## NaTl2AgI4 (#10)
r2SCAN+rVV10 shifted to the HSE06 gap results
onset of direct absorption at 1 per μm: 3.24 eV
theoretical onset above band gap: 0.44 eV
onset of direct absorption at 10 per μm: 3.44 eV
direct absorption at 589 nm: 0.00 per μm
efficiency of an ideal solar cell 0.5 μm thick by direct absorption: 3.8 %

## C40 TaGe2 (P6422)
DFT-r2SCAN results
formation energy: -0.2 eV per atom